Relaxed structures from a DFT study of a free-standing 1.24 nm thick (111) film of TiSi2 (Fddd); with a the shortest axis and c the longest, 20 atomic layers, both faces Si-terminated and cut 0.28 Å above the next Si layer, with 4.4 H atoms/nm² adsorbed in an ordered layer on the top face

They can include metastable forms, forms that only their symmetry keeps from distorting, and reference structures, such as a clean host or a free molecule. Many lattices were held, and may come from another functional.

A film (1 H, 14 Si and 6 Ti atoms), relaxed in PBEsol:
21
Lattice="4.7607 0 0 1.2005 4.7371 0 0 0 26.4" pbc="T T F"
Si 3.18 3.577 7.517
Si 3.524 1.209 7.846
Si 1.13 3.315 8.789
Ti 1.155 0.788 9.016
Ti 3.585 2.721 10.012
Si 3.568 0.213 10.266
Si 1.215 2.123 11.206
Si 2.339 4.362 11.478
Si 3.517 1.529 12.434
Ti 4.723 3.736 12.736
Ti 1.155 0.932 13.663
Si 2.362 3.141 13.964
Si 3.548 0.311 14.908
Si 4.663 2.55 15.183
Si 2.31 4.436 16.168
Ti 2.279 1.925 16.362
Ti 4.72 3.856 17.418
Si 4.713 1.36 17.562
Si 2.432 3.259 18.53
Si 2.677 0.976 18.874
H 1.042 3.643 19.165

A film (1 H, 14 Si and 6 Ti atoms), relaxed in PBEsol:
21
Lattice="4.7607 0 0 1.2005 4.7371 0 0 0 26.4" pbc="T T F"
Si 3.242 3.545 7.524
Si 3.589 1.179 7.856
Si 1.201 3.287 8.799
Ti 1.223 0.762 9.026
Ti 3.661 2.691 10.022
Si 3.64 0.185 10.271
Si 1.293 2.096 11.212
Si 2.414 4.339 11.482
Si 3.602 1.499 12.436
Ti 4.81 3.707 12.746
Ti 1.236 0.902 13.677
Si 2.452 3.104 13.959
Si 3.649 0.292 14.918
Si 4.762 2.555 15.196
Si 2.414 4.403 16.128
Ti 2.422 1.896 16.386
Si 4.931 1.368 17.461
Ti 4.678 3.909 17.471
Si 2.12 3.311 18.54
H 3.41 4.358 18.878
Si 3.254 1.365 18.99

A film (1 H, 14 Si and 6 Ti atoms), relaxed in PBEsol:
21
Lattice="4.7607 0 0 1.2005 4.7371 0 0 0 26.4" pbc="T T F"
Si 3.21 3.622 7.483
Si 3.56 1.257 7.815
Si 1.166 3.368 8.759
Ti 1.193 0.84 8.982
Ti 3.625 2.773 9.979
Si 3.607 0.266 10.234
Si 1.258 2.176 11.173
Si 2.38 4.416 11.446
Si 3.563 1.584 12.401
Ti 4.769 3.791 12.704
Ti 1.205 0.987 13.632
Si 2.412 3.196 13.933
Si 3.602 0.369 14.876
Si 4.715 2.609 15.149
Si 2.37 4.491 16.137
Ti 2.333 1.982 16.332
Ti 4.783 3.915 17.386
Si 4.772 1.42 17.515
Si 2.507 3.316 18.497
Si 2.764 1.038 18.85
H 1.134 3.732 19.139

A film (1 H, 14 Si and 6 Ti atoms), relaxed in r2SCAN:
21
Lattice="4.7607 0 0 1.2005 4.7371 0 0 0 26.4" pbc="T T F"
Si 3.09 3.559 7.433
Si 3.573 1.272 7.765
Si 1.149 3.374 8.792
Ti 1.191 0.841 8.944
Ti 3.606 2.785 9.96
Si 3.59 0.277 10.193
Si 1.252 2.171 11.162
Si 2.357 4.42 11.43
Si 3.534 1.59 12.383
Ti 4.761 3.792 12.698
Ti 1.19 0.988 13.627
Si 2.418 3.19 13.941
Si 3.601 0.37 14.885
Si 4.699 2.612 15.146
Si 2.361 4.479 16.158
Ti 2.328 1.972 16.358
Ti 4.774 3.914 17.395
Si 4.76 1.415 17.466
Si 2.542 3.292 18.544
Si 2.886 1.056 18.913
H 1.268 3.779 19.23

A film (1 H, 14 Si and 6 Ti atoms), relaxed in PBEsol:
21
Lattice="4.7607 0 0 1.2005 4.7371 0 0 0 26.4" pbc="T T F"
Si 3.239 3.599 7.493
Si 3.579 1.233 7.82
Si 1.177 3.34 8.756
Ti 1.207 0.814 8.989
Ti 3.63 2.747 9.99
Si 3.618 0.237 10.241
Si 1.261 2.153 11.179
Si 2.391 4.389 11.46
Si 3.578 1.556 12.399
Ti 4.781 3.773 12.718
Ti 1.201 0.965 13.638
Si 2.422 3.169 13.934
Si 3.591 0.363 14.904
Si 4.739 2.591 15.17
Si 2.334 4.541 16.025
Ti 2.37 2.022 16.456
Ti 4.791 3.896 17.321
Si 4.807 1.38 17.69
Si 2.419 3.673 18.378
Si 2.569 0.974 18.775
H 2.61 1.364 20.228

A film (1 H, 14 Si and 6 Ti atoms), relaxed in r2SCAN:
21
Lattice="4.7607 0 0 1.2005 4.7371 0 0 0 26.4" pbc="T T F"
Si 3.139 3.56 7.446
Si 3.61 1.268 7.769
Si 1.178 3.357 8.795
Ti 1.22 0.826 8.953
Ti 3.627 2.764 9.972
Si 3.613 0.257 10.202
Si 1.267 2.152 11.173
Si 2.38 4.395 11.447
Si 3.564 1.561 12.384
Ti 4.783 3.775 12.717
Ti 1.197 0.961 13.636
Si 2.436 3.162 13.942
Si 3.599 0.355 14.92
Si 4.733 2.585 15.174
Si 2.326 4.54 16.028
Ti 2.373 2.02 16.492
Ti 4.795 3.874 17.333
Si 4.817 1.351 17.727
Si 2.428 3.717 18.386
Si 2.59 0.962 18.816
H 2.637 1.338 20.254
